{"formula": "ZrSnF6", "sg": "Fm-3m", "xc": "DFT-r2SCAN", "distance between the nearest zirconium and fluorine atoms [Å]": 2.02, "distance between the nearest tin and fluorine atoms [Å]": 2.40}
{"formula": "Se4 V3", "sg": "C2/m", "case": "absolute temperature 600 K", "xc": "DFT-r2SCAN", "lattice thermal conductivity along the a axis [W/(m·K)]": 3.2, "lattice contribution to the b-axis thermal conductivity [W/(m·K)]": 4.1, "lattice thermal conductivity along [001] [W/(m·K)]": 3.2}
{"formula": "ZnGaAlTe4", "sg": "I-4", "xc": "DFT-r2SCAN", "remark": "signs depend on the cell's orientation", "second-harmonic generation coefficient d14 [pm/V]": 71.5, "second-harmonic generation coefficient d31 [pm/V]": -8.37}
{"formula": "half-Heusler NiZnSb", "xc": "DFT-r2SCAN", "ħω_p [eV]": 6.8, "r.m.s. band velocity at the Fermi level [×10⁶ m/s]": 0.91, "ω_log [meV]": 14, "Allen–Dynes root-mean-square phonon frequency ω2 [meV]": 17, "electron-phonon coupling constant λ times mean square phonon energy [meV²]": 92, "λ-weighted median phonon energy [meV]": 16}
{"formula": "La2 Li1 O6 V1", "sg": "P-1", "case": "conduction electrons", "xc": "r2SCAN + spin-orbit coupling", "remark": "The electrons are so heavy that they may hop rather than move in bands, which the calculation assumes", "thermoelectric power (TEP) at 900 K with doping of 1e+18 per cubic centimetre [uV/K]": -845, "thermoelectric power (TEP) at 900 K with doping of 1e+19 per cubic centimetre [uV/K]": -646, "thermoelectric power (TEP) at 900 K with doping of 1e+20 per cubic centimetre [uV/K]": -448, "thermoelectric power (TEP) at 900 K with doping of 1e+21 per cubic centimetre [uV/K]": -247}
{"formula": "Ge2 Mg1 O5", "sg": "P-1", "xc": "DFT-r2SCAN", "one-dimensional r.m.s. amplitude of vibration of magnesium atoms at 298 K [Å]": 0.080, "one-dimensional r.m.s. amplitude of vibration of germanium atoms at 298 K [Å]": 0.057, "one-dimensional r.m.s. amplitude of vibration of oxygen atoms at 298 K [Å]": 0.071}
{"formula": "MnAsS4", "sg": "C2/m", "case": "at 300 K", "xc": "r2SCAN+rVV10", "median vg (heat carriers, highest-κ direction) [km/s]": 3.1, "median τ of heat-carrying phonons along the κ_max direction [ps]": 13}
{"formula": "MgCd2O3", "sg": "Cmc21", "case": "holes", "xc": "HSE06 + spin-orbit coupling", "thermoelectric power (TEP) at 900 K with doping of 1e+18 per cubic centimetre [uV/K]": 856, "thermoelectric power (TEP) at 900 K with doping of 1e+19 per cubic centimetre [uV/K]": 658, "thermoelectric power (TEP) at 900 K with doping of 1e+20 per cubic centimetre [uV/K]": 460, "thermoelectric power (TEP) at 900 K with doping of 1e+21 per cubic centimetre [uV/K]": 268}